When Sc-site W (W_{Sc}) (15-fold site) in monoclinic Sc2CuGe2 (C2/m, #12) (1 out of 12) is calculated with r²SCAN+SOC, the electronic density of states near the Fermi level (within about 0.4 eV) is 0.458 states/eV per atom.
When the (11-20) rhombohedral SrMgPd2 surface (R-3m, #166) (9.0 Å thick layer) is calculated with N12, the surface energy is 0.92 J/m2.
When rutile PbO2 is calculated with optB88-vdW, the calculated energy separation between the highest filled and lowest empty states is 0.000 eV.
We ran hybrid DFT (HSE06) on Mg4Pb4S7Se (C2/m) and found that its calculated maximum gap around the Fermi energy is 1.094 eV and its calculated energy separation between the highest filled and lowest empty states is 1.094 eV.
When Zr substituting for Ca (4-fold site) in Ca5Pd2 (P-1) (1 in 20) is calculated with hybrid DFT (HSE06), the substitution energy is 0.98 eV.
When monoclinic MgSnFeF6 (C2, #5) is calculated with TASK, the maximum local spin moment is 3.763 Bohr magnetons.
We ran HISS on the (001) surface of CaPd4P2 (P42/mnm) (5.5 Å film) (remark: doubtful) and found that its electronic density of states near the Fermi level (within about 0.2 eV) is 0.509 states/eV per atom.
We ran r²SCAN+D3(BJ)-ATM+SOC on a neutral vacancy on the Pt sublattice (V_{Pt}) (site 3 of 4) in tetragonal Ca2Pt7GaP3 (I-4m2, #119) (supercell size: 26 atoms) and found that its electronic density of states near the Fermi level (within about 0.4 eV) is 0.339 states/eV per atom.
We ran BEEF-vdW on Al-site Sn (Sn_{Al}) in tetragonal Pd2CuAl4 (P4/mmm, #123) (1 out of 16) (remark: doubtful: it includes the strain energy of another functional's geometry) and found that its substitution energy is 0.98 eV.
We ran DFT (r2SCAN) on O-site Se (Se_{O}) in a sheet of Ge2O3 (1 out of 18) and found that its lattice constant a is 4.920 Å, its geometric thickness (center to center of the outermost atoms) is 4.286 Å, its average bond length at the dopant site (3 nearest neighbors) is 2.482 Å and its relative change in area per atom is 2.512 %.
We ran r²SCAN+D3(BJ) on triclinic Bi4Sb2S2Te7 (P1, #1) (remark: doubtful: it includes the strain energy of another functional's geometry) and found that its enthalpy of formation is -0.23 eV per atom.
We ran DFT (r2SCAN) on the (100) tetragonal SrRhSn surface (P4/nmm, #129) (13.4 Å thick layer) and found that its E_vac − E_F is 3.11 eV.
We ran r²SCAN+D3(BJ) on Ta2NbMoSe8 (P-6m2) and found that its electronic density of states near the Fermi level (within about 0.4 eV) is 0.516 states/eV per atom.
When the (100) tetragonal ScPd5Ag2 surface (I4/mmm, #139) (4.0 Å thick layer) is calculated with r²SCAN+D3(BJ), the electronic density of states near the Fermi level (within about 0.2 eV) is 0.398 states/eV per atom.
We ran hybrid DFT (HSE06) on the (11-20) trigonal CdZn3Se3Te surface (P3m1, #156) (10.3 Å thick layer) and found that its calculated VBM–CBM gap is 2.18 eV.
We ran rev-vdW-DF2 on As substituting for Ge (site 2 of 3) in Y2CuNi3Ge4 (P-4m2) (1 in 12) (remark: doubtful: it includes the strain energy of another functional's geometry) and found that its substitution energy is 0.00 eV.
When vanadium-site Hf (Hf_{V}) in rhombohedral Ba3V2O8 (R-3m, #166) (1 out of 4) is calculated with DFT (r2SCAN), the lattice constant a is 5.894 Å, the lattice constant c is 21.39 Å, the average bond length at the dopant site (4 nearest neighbors) is 1.935 Å and the change in cell volume per atom is 2.818 %.
We ran r²SCAN+rVV10 on Rb-site Tl (Tl_{Rb}) in cubic Rb2LiInF6 (Fm-3m, #225) (1 out of 8) and found that its substitution energy is 2.42 eV.
When the (101) tetragonal Hf4SiP surface (P4/mcc, #124) (10.1 Å thick layer) is calculated with BLYP, the E_vac − E_F is 2.72 eV.
We ran HSE12s on the (001) orthorhombic BaCuGa2 surface (Cmcm, #63) (10.6 Å thick layer) (remark: doubtful) and found that its electronic density of states near the Fermi level (within about 0.2 eV) is 0.452 states/eV per atom.
When the (010) surface of Hf3Mo2Pd (Cmmm) (13.7 Å film) is calculated with TM, the electronic density of states near the Fermi level (within about 0.2 eV) is 1.003 states/eV per atom.
When orthorhombic CaNb11Au4 (Immm, #71) (closely spaced impurity pair) is calculated with DFT (r2SCAN), the electronic density of states near the Fermi level (within about 0.4 eV) is 0.994 states/eV per atom and the energy of the pair relative to the two isolated defects is -0.413 eV.
When the (100) tetragonal FeCo8 surface (I4/mmm, #139) (14.8 Å thick layer) is calculated with hybrid DFT (HSE06), the calculated VBM–CBM gap is 0.00 eV.
When a neutral W-on-Mo antisite in TaW3MoN5 (P3m1) (40-atom cell) is calculated with DFT (r2SCAN) (remark: doubtful: the cells may differ in a second way, such as a distortion that only some of them made, so their differences needn't come from the stated change), the electronic density of states near the Fermi level (within about 0.4 eV) is 0.418 states/eV per atom.